Simulation summary

Compound  Space group  Functional  Remark  Volume [Å³/atom]
Co₃Cu  Pmmn  EAM (force field)  -  11.3
CaPtSi  P213  r2SCAN+D3(BJ)+SOC  -  20.9
Au2SnBi  Pmmn  SevenNet-l3i5 (machine-learned potential)  doubtful: it relaxed to a cell whose proportions differ from the given one's by over 8%  25.0
DyCuAl  P-62m  DFT-r2SCAN  -  18.9
LiYS2  R-3m  r2SCAN+SOC  -  20.4
HfZr₃O₈  C222  SevenNet-l3i5 (machine-learned potential)  -  14.7
Ca₂Ni  P1̄  DFT-r2SCAN  -  29.0
SiGe₇  Amm2  GFN1-xTB (tight binding)  -  25.2